Computed values

formula, system, theory, remark, interaction energy (2 Å apart) [eV], interaction energy (2.2 Å apart) [eV], interaction energy (2.4 Å apart) [eV]
free pair of neutral tin and bismuth atoms, "lowest electronic state found, relative to the separate atoms", scalar-relativistic r2SCAN, "not checked against measurements; lacks spin-orbit coupling, which matters here", 3.068, -0.324, -1.623